(101)-oriented alpha-cristobalite SiO2 with 4.9 Q3 Si-OH surface sites per nm², band of the O-H stretch of OH bonded to Si (2 modes per cell) at the reacting site after the step La-O-H* + HfCl4 → La-O-HfCl3* + HCl (earlier: LaCp3 binds at O-H and loses Cp as CpH, then H2O replaces the grafted group's Cp with OH, releasing CpH (twice)), 1.6 nm² surface cell; r2SCAN+rVV10 (remark: such values missed their lab check in r2SCAN+rVV10; the product may have lower forms); harmonic freq. (intensity-weighted avg.): 3803 1/cm; Morse-estimated fundamental ν01: 3615 1/cm; harmonic frequency ω of the deuterated analog (D for H): 2770 1/cm
the reaction SiH3CH3* → SiH2CH3* + H* on Co/Si-terminated CoSi(100) precovered with 1.3 iPr-amd per nm², 1.56 nm² cell, iPr-amd: N,N'-diisopropylacetamidinate; rev-vdW-DF2 (remark: this method missed its lab check on clean surfaces' barriers; it may split as it lands); reaction barrier measured from the adsorbed reactant: 0.19 eV
bare, unpassivated NiSi(010) (space group No. 62, Pnma setting, b shortest), Cl atom (in Cl4W; bonded to W) of reacted WCl5 (split into Cl4W (on Ni and Si) and Cl (on Si)), θ = 0.89 nm⁻²; PBEsol ΔSCF on r2SCAN+rVV10 geometries (remark: not checked against measurements; the thin slab distorts; the surface is metastable, as it has a lower form; other products may be lower; a charge-transfer final state, so the main line may lie higher); BE(Cl 2p3/2) + Φ(adsorbate-free surface) − BE(Cl 2p3/2, Cl bonded to H in HCl gas): -4.19 eV
free-standing α-Al2O3 in the corundum structure (R-3c, (01-12) slab, thickness = 8 cation layers), indexed with a = 4.8 Å, b = 4.8 Å, c = 13.0 Å, 1 × (3 O → 2 N) per face per 24 Å² cell; LDA on r2SCAN+rVV10 geometries (remark: not checked against measurements); surface energy γ (mean of both faces, relative to the crystal and free NH3 and H2O at 0 K): 6.3 J/m²; formation energy relative to the bulk α (corundum, R-3c) phase and gas-phase NH3 and H2O at 0 K: 1201.9 meV per cation; ΔE per 3 O → 2 N substitution (vs. bare film, NH3 in, H2O out, negative if favorable): 6.530 eV; vacuum-level difference ΔE_vac between the two sides (absolute value): 0.00 eV